First-principles data

MgAg2SnS4 (P-42m), -3% biaxial strain in (001), no Poisson relaxation by PBEsol => energy relative to the unstrained cell 18.26 meV/atom, mean in-plane stress, positive in tension -4.413 GPa
ScIr2In (Fm-3m), same cell size and shape as ScNi2In by HSE06 => theoretical band gap 0.00 eV
Mg2CdTeSe2 (Cc) by r2SCAN => formation energy -1.10 eV/atom
La3YIn4S12 (Pm) by HSE06 => theoretical smallest direct gap 2.445 eV
Ba2CaRuS6 (I4/m) by r2SCAN => shear modulus (Hill average) 28.77 GPa, Young's modulus (Hill average) 74.97 GPa, elastic constant C11 144.7 GPa, elastic constant C12 47.86 GPa, elastic constant C13 23.68 GPa
BaSrAsBr (R3m) by PBEsol => formation energy -1.63 eV/atom
BaPdHgGa (R3m) by WC => formation energy -0.63 eV/atom
In4Al3As2Sb5 (R3m), +1% strain applied along the [0001] axis by MACE-MPA-0 (machine-learned potential) => volume 31.6 Å³/atom
Ta2ZnAl (Amm2), under biaxial strain of +1% in the (001) plane by rev-vdW-DF2 => density of states within about 0.2 eV of the Fermi level 0.477 states/eV per atom, mean Fermi velocity 3.853 10⁵ m/s
InCu (Cmcm) by HSE12+SOC => density of states within about 0.2 eV of the Fermi level 0.276 states/eV per atom, mean Fermi velocity 12.77 10⁵ m/s
TaMo2N (Cmmm) by PBEsol => lowest optical phonon at the zone centre (negative if imaginary) 102.5 cm⁻¹
AgZnAsO4 (I-4), under biaxial strain of +0.75% in the (001) plane by r2SCAN => lattice constant a 5.085 Å, lattice constant c 7.875 Å, density 5.090 g/cm³, mean distance to the nearest neighbour 1.832 Å, strain normal to the (001) plane -1.654 %
ZnAlPS (R3m), under biaxial strain of +1% in the (10-10) plane by PBEsol => energy relative to the unstrained cell 1.626 meV/atom, mean in-plane stress, positive in tension 1.507 GPa
BaBi2O6 (P-31m) by HSE06 => theoretical band gap 2.76 eV; vs experimental value: optical gap 1.93 eV (diffuse reflectance)
SnGe3 (R-3m) by r2SCAN (remark: without LO-TO splitting) => highest zone-center phonon frequency 281 cm-1
rocksalt SnSe, +1.2% strain applied along the [110] axis by PET-OMAD-S (machine-learned potential) => energy relative to the unstrained cell 0.438 meV/atom, uniaxial stress, positive in tension 0.439 GPa